AgCd2AlO4 (I-42m), (100) surface, 10.1 Å film
functional: MACE-MPA-0 (machine-learned potential)
surface energy σ: 1.02 J m⁻²

ZrCuGaSe3 (Cmcm), (010) surface, 13.4 Å film
functional: DFT-r2SCAN
surface energy σ: 0.13 J m⁻²

Zr₂PtGa₂ (P4/mbm, tetragonal), (100) facet, thickness t = 6.5 Å
functional: MACE-MPA-0 (machine-learned potential)
surface energy σ: 1.65 J m⁻²

BaSnO₃ (C2/c, monoclinic), (010) facet, thickness t = 10.4 Å
functional: mBEEF
remark: doubtful: it includes the strain energy of another functional's geometry
surface energy σ: 0.87 J m⁻²